Relaxed structures from a DFT study of one H2S molecule on free-standing graphene with a six-atom hole (one ring)

They can include metastable forms, forms that only their symmetry keeps from distorting, and reference structures, such as a clean host or a free molecule. Many lattices were held, and may come from another functional. Learned potentials proposed many of the starting structures, and made any amorphous part.

A sheet (66 C, 2 H and 1 S atoms), relaxed in r2SCAN+rVV10:
69
Lattice="14.7365 0 0 -7.3683 12.7622 0 0 0 14" pbc="T T F"
C 2.496 1.373 0.049
C 12.166 1.373 0.047
C 12.24 2.744 0.05
C -0.037 2.834 0.041
C -1.261 3.458 0.047
C 1.186 3.458 0.048
C 7.331 9.746 0.049
C 4.799 11.211 0.046
C 3.648 0.625 0.056
C 6.108 0.619 0.065
C 8.555 0.619 0.064
C 11.015 0.624 0.053
C 4.882 1.335 0.062
C 7.331 1.328 0.066
C 9.781 1.334 0.06
C 2.422 2.745 0.051
C 4.877 2.748 0.062
C 9.785 2.748 0.061
C 7.331 2.75 0.066
C 3.655 3.459 0.059
C 6.108 3.459 0.065
C 8.554 3.459 0.065
C 11.007 3.458 0.058
C -1.263 4.882 0.054
C 1.189 4.882 0.055
C 3.649 4.878 0.061
C 6.106 4.872 0.065
C 8.556 4.872 0.065
C 11.014 4.878 0.06
C -2.496 5.586 0.059
C -0.037 5.585 0.057
C 2.422 5.587 0.059
C 4.874 5.583 0.063
C 7.331 5.577 0.065
C 9.788 5.583 0.063
C -2.494 7 0.062
C -0.037 7.006 0.061
C 2.42 7.001 0.061
C 4.872 6.997 0.061
C 7.331 6.998 0.062
C 9.79 6.997 0.063
C -3.719 7.705 0.062
C -1.262 7.712 0.063
C 1.188 7.712 0.062
C 3.645 7.706 0.061
C 6.104 7.702 0.06
C 8.558 7.701 0.061
C -3.713 9.125 0.062
C -1.26 9.125 0.064
C 1.186 9.125 0.063
C 3.639 9.125 0.059
C 6.107 9.126 0.053
C 8.555 9.124 0.055
C -4.946 9.838 0.057
C -2.491 9.836 0.063
C -0.037 9.833 0.065
C 2.417 9.836 0.061
C 4.871 9.84 0.053
C -4.871 11.21 0.055
C -2.486 11.249 0.063
C 2.412 11.249 0.059
C -0.037 11.256 0.065
C -3.721 11.96 0.057
C -1.26 11.965 0.065
C 1.186 11.965 0.063
C 3.646 11.959 0.052
H -7.046 12.444 1.098
S 14.424 0.031 2.227
H -6.665 12.362 2.988

A sheet (66 C, 2 H and 1 S atoms), relaxed in r2SCAN+rVV10:
69
Lattice="14.7365 0 0 -7.3683 12.7622 0 0 0 14" pbc="T T F"
C 3.585 0.743 0.001
C 6.093 0.715 0.001
C 8.563 0.705 0.001
C 11.033 0.695 0.002
S 0.647 1.12 0.001
C 4.848 1.431 0.001
C 7.334 1.415 0.001
C 9.801 1.412 0.001
C 12.186 1.436 0.002
C 2.384 1.521 0.001
C 0.125 2.825 0.001
C 4.91 2.85 0.001
C 7.366 2.837 0.001
C 9.834 2.823 0.001
C 12.318 2.798 0.001
C 2.493 2.911 0.001
C -1.149 3.477 0.001
C 6.146 3.549 0.001
C 8.599 3.537 0.001
C 11.072 3.522 0.001
C 1.274 3.614 0.001
C 3.716 3.588 0.001
C -1.185 4.914 0.001
C 8.605 4.949 0.001
C 11.074 4.939 0.001
C 1.25 5.012 0.001
C 3.705 5.002 0.001
C 6.152 4.965 0.001
C -2.428 5.634 0.001
C 0.013 5.677 0.001
C 2.479 5.71 0.001
C 4.929 5.695 0.001
C 7.379 5.661 0.001
C 9.843 5.651 0.001
C -2.442 7.059 0.001
C 0.001 7.098 0.001
C 2.468 7.116 0.001
C 4.923 7.107 0.001
C 7.376 7.082 0.001
C 9.839 7.063 0.001
C -3.671 7.769 0.001
C -1.226 7.798 0.001
C 1.224 7.81 0.001
C 3.693 7.817 0.001
C 6.154 7.805 0.001
C 8.604 7.773 0.001
C -3.678 9.194 0.001
C -1.237 9.215 0.001
C 1.213 9.221 0.001
C 3.682 9.232 0.001
C 6.161 9.223 0.002
C 8.584 9.184 0.001
C -4.914 9.902 0.001
C -2.472 9.928 0.001
C -0.016 9.927 0.001
C 2.445 9.928 0.001
C 4.907 9.947 0.002
C 7.382 9.878 0.002
H 7.435 10.96 0.002
C -4.85 11.271 0.001
C -2.486 11.35 0.001
C -0.028 11.35 0.001
C 2.43 11.338 0.001
C 4.863 11.332 0.002
H 5.774 11.919 0.003
C 3.662 12.026 0.002
C -3.736 12.066 0.001
C -1.259 12.061 0.001
C 1.198 12.052 0.001

A sheet (66 C, 2 H and 1 S atoms), relaxed in r2SCAN+rVV10:
69
Lattice="14.7365 0 0 -7.3683 12.7622 0 0 0 14" pbc="T T F"
C 3.693 0.717 5.821
C 6.154 0.711 5.829
C 8.601 0.711 5.827
C 11.062 0.716 5.815
C 4.928 1.427 5.826
C 7.377 1.42 5.829
C 9.827 1.426 5.823
C 2.542 1.466 5.817
C 12.213 1.465 5.809
C 2.47 2.837 5.82
C 4.924 2.84 5.828
C 7.378 2.842 5.829
C 9.831 2.84 5.825
C 12.285 2.837 5.815
C 0.01 2.931 5.815
C -1.216 3.551 5.816
C 1.235 3.551 5.819
C 3.702 3.552 5.826
C 6.154 3.551 5.83
C 8.601 3.551 5.829
C 11.053 3.551 5.823
C -1.217 4.975 5.824
C 1.236 4.976 5.825
C 3.696 4.971 5.828
C 6.153 4.964 5.829
C 8.603 4.964 5.829
C 11.06 4.97 5.826
C -2.45 5.679 5.827
C 0.009 5.678 5.826
C 2.469 5.679 5.827
C 4.921 5.676 5.829
C 7.378 5.669 5.829
C 9.834 5.675 5.828
C -2.447 7.093 5.829
C 0.009 7.099 5.829
C 2.466 7.093 5.828
C 4.919 7.089 5.827
C 7.378 7.09 5.826
C 9.837 7.089 5.827
C -3.673 7.798 5.828
C -1.216 7.804 5.829
C 1.234 7.804 5.829
C 3.692 7.798 5.827
C 6.151 7.793 5.825
C 8.604 7.793 5.825
C -3.666 9.217 5.826
C -1.214 9.217 5.83
C 1.233 9.218 5.829
C 3.685 9.217 5.824
C 6.153 9.218 5.818
C 8.603 9.217 5.819
C 7.378 9.838 5.817
C -4.898 9.931 5.82
C -2.445 9.928 5.828
C 0.009 9.926 5.83
C 2.463 9.928 5.826
C 4.917 9.931 5.817
C -4.826 11.302 5.817
C -2.441 11.342 5.827
C 0.009 11.348 5.829
C 2.459 11.342 5.823
C 4.845 11.303 5.811
C -3.675 12.052 5.821
C -1.214 12.057 5.829
C 1.233 12.057 5.827
C 3.693 12.051 5.815
H 7.388 11.85 7.225
H -0.024 1.016 7.285
S 14.67 0.022 8.191

A sheet (66 C, 2 H and 1 S atoms), relaxed in r2SCAN+rVV10:
69
Lattice="14.7365 0 0 -7.3683 12.7622 0 0 0 14" pbc="T T F"
C 12.219 1.462 5.649
C 3.7 0.714 5.666
C 6.16 0.709 5.673
C 8.606 0.709 5.671
C 11.067 0.714 5.657
C 4.934 1.424 5.672
C 7.383 1.418 5.673
C 9.832 1.424 5.665
C 2.549 1.464 5.662
C 2.475 2.835 5.667
C 4.929 2.838 5.674
C 7.383 2.84 5.674
C 9.837 2.837 5.667
C 12.291 2.833 5.656
C 0.016 2.925 5.655
C -1.209 3.547 5.659
C 1.239 3.549 5.664
C 3.708 3.549 5.673
C 6.16 3.548 5.675
C 8.607 3.548 5.671
C 11.059 3.548 5.664
C -1.212 4.971 5.668
C 1.242 4.973 5.672
C 3.701 4.968 5.676
C 6.158 4.962 5.675
C 8.608 4.962 5.672
C 11.066 4.967 5.668
C -2.444 5.676 5.67
C 0.015 5.675 5.673
C 2.474 5.677 5.676
C 4.926 5.673 5.676
C 7.383 5.667 5.673
C 9.84 5.673 5.67
C -2.442 7.09 5.672
C 0.015 7.096 5.676
C 2.471 7.09 5.677
C 4.924 7.087 5.675
C 7.383 7.088 5.671
C 9.842 7.087 5.67
C -3.668 7.795 5.671
C -1.21 7.801 5.675
C 1.24 7.801 5.678
C 3.697 7.795 5.676
C 6.156 7.791 5.67
C 8.609 7.791 5.668
C -3.662 9.215 5.669
C -1.209 9.215 5.675
C 1.238 9.215 5.677
C 3.69 9.214 5.672
C 6.158 9.215 5.663
C 8.606 9.215 5.661
C 7.382 9.837 5.656
C -4.894 9.929 5.662
C -2.439 9.925 5.672
C 0.015 9.923 5.676
C 2.468 9.925 5.674
C 4.923 9.928 5.664
C -4.82 11.3 5.659
C -2.434 11.339 5.671
C 0.015 11.345 5.675
C 2.464 11.339 5.67
C 4.85 11.3 5.658
C -3.669 12.049 5.664
C 3.698 12.049 5.661
C -1.208 12.054 5.673
C 1.238 12.054 5.672
H 0.271 0.03 6.586
S 7.128 12.727 7.825
H 0.824 0.593 8.351
